Formula; System; Theory; Remark; Mean Bader charge of the Si bonded to it (before the kick) [e]
H/Si(111) (initially one H atop each surface Si) with 5.2 × 10¹⁴ cm⁻² of the H replaced by F; recoil ejection of F from the surface, outward normal impulse on an outermost fluorine atom bound to 1 surface silicon atom, 1.15 nm² simulation cell at 0 K; DFT-r2SCAN; Bader's method divides the host's own bonds unreliably; 0.71